DFT results

## Y2Au2In (P4/mbm)
r2SCAN results
In 5p electron count per atom (filled states): 2.4
mean energy of the filled indium 5p states measured from the Fermi level: -2.26 eV

## Au1 Ni2 Zr1 (I-4m2)
r2SCAN results
Zr 4d electron count per atom (filled states): 3.2
mean energy of the filled zirconium 4d states measured from the Fermi level: -3.12 eV
Ni 3d electron count per atom (filled states): 8.9
mean energy of the filled nickel 3d states measured from the Fermi level: -1.85 eV
Au 5d electron count per atom (filled states): 9.5
mean energy of the filled gold 5d states measured from the Fermi level: -5.77 eV

## Ca1 Ge2 Mg1 Rh1 (I-4m2)
r2SCAN results
Rh 4d electron count per atom (filled states): 8.6
mean energy of the filled rhodium 4d states measured from the Fermi level: -2.27 eV
Ge 4s electron count per atom (filled states): 1.5
mean energy of the filled germanium 4s states measured from the Fermi level: -8.86 eV
Ge 4p electron count per atom (filled states): 3.5
mean energy of the filled germanium 4p states measured from the Fermi level: -2.78 eV

## B6 Ca1 (Pm-3m)
r2SCAN results
B 2p electron count per atom (filled states): 2.6
mean energy of the filled boron 2p states measured from the Fermi level: -4.62 eV

## Hf4 Zn1 (I4/mmm)
r2SCAN results
Hf 5d electron count per atom (filled states): 3.1
mean energy of the filled hafnium 5d states measured from the Fermi level: -1.65 eV
Zn 3d electron count per atom (filled states): 9.9
mean energy of the filled zinc 3d states measured from the Fermi level: -7.38 eV

## Ga2 Ir2 Ni1 Zn1 Zr3 (Amm2)
r2SCAN results
Zn 3d electron count per atom (filled states): 9.9
mean energy of the filled zinc 3d states measured from the Fermi level: -7.10 eV
Ga 4s electron count per atom (filled states): 1.2
mean energy of the filled gallium 4s states measured from the Fermi level: -6.88 eV
Ga 4p electron count per atom (filled states): 2.4
mean energy of the filled gallium 4p states measured from the Fermi level: -3.09 eV

## Ag3 O12 V4 (P1)
r2SCAN results
Ag 4d electron count per atom (filled states): 9.6
Ag 4d-band center vs. VBM (occupied states): -2.32 eV
V 3d electron count per atom (filled states): 2.9
V 3d-band center vs. VBM (occupied states): -4.23 eV
O 2p electron count per atom (filled states): 4.8
O 2p-band center vs. VBM (occupied states): -3.54 eV

## Mo1 Rh1 V2 (Cmcm)
r2SCAN results
V 3d electron count per atom (filled states): 3.8
mean energy of the filled vanadium 3d states measured from the Fermi level: -2.25 eV
Mo 4d electron count per atom (filled states): 5.4
mean energy of the filled molybdenum 4d states measured from the Fermi level: -2.56 eV
Rh 4d electron count per atom (filled states): 8.2
mean energy of the filled rhodium 4d states measured from the Fermi level: -3.64 eV

## C2 Fe1 La1 (Cc)
r2SCAN results
La 5d electron count per atom (filled states): 2.0
mean energy of the filled lanthanum 5d states measured from the Fermi level: -3.39 eV
La 4f electron count per atom (filled states): 0.2
mean energy of the filled lanthanum 4f states measured from the Fermi level: -2.15 eV
Fe 3d electron count per atom (filled states): 6.6
mean energy of the filled iron 3d states measured from the Fermi level: -2.26 eV

## CrOF (P21/m)
r2SCAN+U results
Cr 3d electron count per atom (filled states): 4.0
Cr 3d-band center vs. VBM (occupied states): -2.96 eV
O 2p electron count per atom (filled states): 5.0
O 2p-band center vs. VBM (occupied states): -3.96 eV
F 2p electron count per atom (filled states): 5.6
F 2p-band center vs. VBM (occupied states): -5.87 eV

## Am1 O3 Zr1 (Pnma)
r2SCAN results
O 2p electron count per atom (filled states): 4.9
O 2p-band center vs. VBM (occupied states): -5.54 eV

## B1 Cs1 O3 Sn1 (P2_13)
r2SCAN results
B 2p electron count per atom (filled states): 1.1
B 2p-band center vs. VBM (occupied states): -4.86 eV
O 2p electron count per atom (filled states): 5.0
O 2p-band center vs. VBM (occupied states): -3.39 eV